DFT results

formula & case & functional & remark & result \\
\hline
surface reaction SiH2Cl2(ads) → SiHCl2(ads) + H(ads) on Co/Si-terminated CoSi(100) with 13.7 Si adatoms per nm² & 1.17 nm² cell & RPBE//rev-vdW-DF2 & not checked against measurements & reaction energy relative to isolated adsorbed species, without coadsorbate interactions -1.21 eV \\
otherwise clean Ge(001)-2×1 & reaction SiHCl2* → SiHCl* + Cl* (decomposition of an adsorbed fragment; the group's Cl moves to a surface Ge atom that is three or more bonds from its site, and its Si atom bonds to a surface Ge atom that is two bonds from its site) at the two atoms of one dimer (Ge-SiHCl2 and Ge-H), 2.56 nm² cell & r2SCAN+rVV10 & not checked against measurements; a state with two lone dangling bonds may have a lower, spin-polarized form; the reference surface relaxed to a lower form & reaction energy, E(products) − E(reactants) 0.50 eV \\
(100)-oriented Si0.5Ge0.5 with a 2×1 surface whose dimer atoms each carry one H & etch step (*Ge)(*Si)GeH2 + H(g) → (*Si)GeH3 + *Ge• (H• breaking the Ge-Ge back bond; once the site has reacted with 1 H2), at a site with one Ge that starts bonded to H at 1.53, H at 1.54, Si at 2.39 and Ge at 2.43 Å, whose 2.43 Å bond breaks, 1.22 nm² cell & HSE06-D3(BJ)//r2SCAN+rVV10 & not checked against measurements; one random arrangement of the alloy & product energy minus the sum of the isolated reactant energies -0.94 eV \\
CH3NCH* → CH3N* + CH* on aluminum-terminated D0₂₃-phase ZrAl3(110) & - & r2SCAN+rVV10//rev-vdW-DF2 & not checked against measurements & reaction energy relative to isolated adsorbed species, without coadsorbate interactions -0.85 eV \\
otherwise clean GaAs(001)-β2(2×4) & reaction PH2* + H* → PH* + H2(g) (elimination from an adsorbed fragment; the group's H leaves with the other site's H) at a threefold atom at the trench's edge and the dimer atom that it bears (Ga-PH2 and As-H), 2.55 nm² cell & rev-vdW-DF2//r2SCAN+rVV10 & not checked against measurements & energy of reaction to the separated products, best of the sites examined 0.62 eV \\
reaction HCOOH* → HCO* + OH* on Mo(110) precovered with 1.1 PhMe per nm² & 1.75 nm² cell & r2SCAN+rVV10//rev-vdW-DF2 & not checked against measurements & reaction energy relative to isolated adsorbed species, without coadsorbate interactions -1.59 eV \\
ligand dissociation over Al-terminated NiAl(100) (*Ni(CH3N(CH2)CH2CH2N(CH3)CH3) → *Ni + *CH3N(CH2)CH2CH2N(CH3)CH3) & - & r2SCAN+rVV10//rev-vdW-DF2 & this method puts whole depositions too far uphill & reaction energy relative to isolated adsorbed species, without coadsorbate interactions 0.51 eV \\
otherwise clean InN(10-10) & reaction In(CH3)2* + H* → InCH3* + CH4(g) (elimination from an adsorbed fragment; the group's CH3 leaves with the other site's H) at two bonded surface atoms (In-H and N-In(CH3)2), 1.61 nm² cell & rev-vdW-DF2//r2SCAN+rVV10 & not checked against measurements; the initial surface has a lower form; the surface rearranged as it relaxed & reaction energy including product desorption -0.23 eV; reaction energy ΔE before by-product desorption, products adsorbed -0.42 eV \\
otherwise uncovered (110) surface of InP & reaction AsHC(CH3)3* → AsH* + H* + CH2C(CH3)2(g) (β-hydride elimination; the group's β H atom goes to a surface P atom that is bonded to its site) at two bonded surface atoms (In-AsHC(CH3)3 and P-H), 1.47 nm² cell & r2SCAN+rVV10 & not checked against measurements & reaction energy including product desorption 2.09 eV; reaction energy ΔE before by-product desorption, products adsorbed 1.66 eV; ΔE_des of the gaseous product 0.42 eV \\
H2O2* → 2 OH* on Cp-precovered Rh(111) (1.9 Cp/nm²) & 1.57 nm² cell & rev-vdW-DF2 & not checked against measurements & reaction energy relative to isolated adsorbed species, without coadsorbate interactions -2.75 eV \\
AlH2* + CuI* → AlH2I* + Cu* step on the (001) facet of the η2 phase of CuAl with Al/Cu termination, Miller indices referred to axes b < c < a & - & RPBE//rev-vdW-DF2 & this method puts whole depositions too far uphill & reaction energy relative to isolated adsorbed species, without coadsorbate interactions 0.25 eV \\
elementary step Si3H8* → SiH3SiH2* + SiH3* on the Si-terminated tetragonal MoSi2(112) slab bearing 2.4 (CH3)3CN species per nm² & 1.65 nm² cell & rev-vdW-DF2 & not checked against measurements & reaction energy relative to isolated adsorbed species, without coadsorbate interactions -0.62 eV \\
ligand loss on Co(0001) (Co(acac)3* → Co(acac)2* + acac*) & acac: acetylacetonate & optB88-vdW//rev-vdW-DF2 & this method puts whole depositions too far uphill & reaction energy relative to isolated adsorbed species, without coadsorbate interactions -0.40 eV \\
bare, siloxane-bridged (0001) surface of α-quartz SiO2 & reaction SiH(NMe2)3 → SiH(NMe2)2* + NMe2* (dissociative adsorption), 1.44 nm² cell & HSE06-D3(BJ)//r2SCAN+rVV10 & not checked against measurements; another bond may react more easily; may be largely strain & E_rxn of the product vs. separated reactants 2.87 eV \\
the reaction cyclo[CCCHCHCHCH]* → CCHCHCHCHC* on Pt(111) & - & optB88-vdW//rev-vdW-DF2 & not checked against measurements & reaction energy relative to isolated adsorbed species, without coadsorbate interactions -0.06 eV \\
amorphous InGaZnO4 with 6.9 OH per nm² & reaction O-H* + Zr(NMe2)4 → O-Zr(NMe2)3* + HNMe2 (first ligand exchange), 1.16 nm² cell & RPBE//r2SCAN+rVV10 & not checked against measurements; one patch of a glass that a learned potential made & reaction energy with reactants and products at infinite separation -0.55 eV; reaction energy at the best site found, after byproduct desorption and relative to the separated reactants -0.72 eV; pre-desorption reaction energy E_rxn (vs. separated reactants) -0.41 eV; energy required to desorb the gaseous product -0.14 eV \\
HCOOH* → COOH* + H* on Ru(0001) with 1.9 chd per nm² & 1.59 nm² cell, chd: 1,3-cyclohexadiene & rev-vdW-DF2 & not checked against measurements & reaction energy relative to isolated adsorbed species, without coadsorbate interactions -0.75 eV \\
glassy Nb2O5 & reaction Nb-O + H2S → Nb-SH + H-O of one molecule with one Nb-O bond, at one 1.86 Å bond picked as typical, with the attacked Nb bonded to 6 O, and the leaving O to 2 Nb at an angle of 145° to the bond & r2SCAN+rVV10 & this method missed its lab check on reaction energies; a learned potential made the glass; other bonds change too; the search is unsure in glasses with a metal; the molecule splits at another bond first & overall reaction energy from the free gas molecule and guest-free glass to the product (negative if downhill) 0.43 eV \\
β-Si3N4(0001) with 6.0 F and 6.0 NH per nm² & etch step (*N)2(*NH)SiF + CH3F(g) → (*N)2SiF2 + *NH(CH3) (CH3F breaking the Si-N back bond (to *NH)), 1.50 nm² cell & rev-vdW-DF2//r2SCAN+rVV10 & not checked against measurements; the path runs on past a lower adduct & product energy minus the sum of the isolated reactant energies 2.00 eV \\
glassy Si2N2O & reaction Si-O + CH3OH → Si-OCH3 + H-O of one molecule with one Si-O bond, lowest found in a search over such bonds & r2SCAN+rVV10 & this method missed its lab check on reaction energies; a learned potential made the glass; the attacked bond doesn't fully break & overall reaction energy from the free gas molecule and guest-free glass to the product (negative if downhill) -0.69 eV \\
bare AlN(10-10) & etch step (*F)(*NH)AlF2 → the surface without it + AlF3(g) (AlF3 leaving; once the site has reacted with 3 HF), 0.93 nm² cell & HSE06-D3(BJ)//r2SCAN+rVV10 & not checked against measurements; it's only for a move to another site; the initial surface has a lower form & reaction energy with the products still on the surface, before desorption -1.21 eV \\
reaction Ti(Cp)* → Ti(cyclo[CCHCHCHCH])* + H* on Si/Ti-terminated Ti5Si3(0001) & - & r2SCAN+rVV10//rev-vdW-DF2 & this method puts whole depositions too far uphill; run without spin, with rev-vdW-DF2's change with spin added; the program warned about an electronic state & reaction energy relative to isolated adsorbed species, without coadsorbate interactions -0.78 eV \\
the reaction NiCl* → Ni* + Cl* on Ni/Si-terminated NiSi(010) (axes b < a < c) & - & rev-vdW-DF2 & this method puts whole depositions too far uphill & reaction energy relative to isolated adsorbed species, without coadsorbate interactions -0.16 eV \\
scission of surface-bound Al(CH3)2Cl2 into surface-bound Al(CH3)Cl2 and CH3 on the Al/Ru termination of RuAl(110) & - & rev-vdW-DF2 & this method puts whole depositions too far uphill; a bond is so stretched that an adsorbate may be little more than its pieces & reaction energy relative to isolated adsorbed species, without coadsorbate interactions -0.50 eV \\